crystal	symmetry	system	functional	remark	result
monoclinic InGaAlBSb$_{4}$	Cm, no. 8	silicon dopant on a gallium site (Si$_\text{Ga}$), substituted fraction x = 1/4	GGA-PBE	-	energy of substitution 1.00 eV
O3-sodium cobalt oxide	R-3m, no. 166	(11-20) face, d$_{slab}$ = 5.8 Å	PBE+U	doubtful: it includes the strain energy of another functional's geometry	γ$_{surf}$ 1.87 J/m^2